hydroxylated monoclinic HfO2 (-111) facet with 2.3 terminal OH and 2.3 μ-OH groups per nm², N atom (in C4H13N2OZr; bonded to 2 C and Zr, and to Hf of the surface; one of 2 alike) of the adsorbed product of the step O-Zr(NMe2)3* + H2O → O-Zr(NMe2)2(OH)* + HNMe2 (earlier: Zr(NMe2)4 binds at O-H and loses NMe2 as HNMe2), coverage 0.76 per nm² by r2SCAN ΔSCF on r2SCAN+rVV10 geometries (remark: its lab check passed, but had no case like this; the product may have lower forms) -> core-level N 1s binding energy (from the vacuum level of the adsorbate-free surface, calibrated to one measured line) 403.10 eV
clean β-Si3N4(10-10) surface, surface N atom (bonded to H and 2 Si; donating an H bond to N; level with the adsorbate-free surface's top heavy atom) beside reacted acetylacetone (enol) (split into C5H7O2 (on Si) and H (on N)), coverage 0.76 per nm² by HSE06 ΔSCF on r2SCAN+rVV10 geometries (remark: its lab check passed, but had no case like this; other products may be lower) -> core-level N 1s binding energy (from the vacuum level of the adsorbate-free surface, calibrated to one measured line) 403.22 eV, core-level N 1s binding-energy shift (relative to the substrate's own line) -0.36 eV